First-principles data

* ZrMo₂O₈ (zirconium molybdate) (space group P3̄m1), 6 GPa: r2SCAN+rVV10 (remark: doubtful) hole eff. mass (directional harmonic avg.) 4.147 m_0
* As₄B₃Ga₃Sb₂ (space group P3m1), biaxially strained by -3.6% in the (0001) plane, cell otherwise fixed: PET-MAD-S 1.6 (machine-learned potential) strain-induced change in total energy 31.37 meV atom⁻¹, average in-plane stress (tensile positive) -7.779 GPa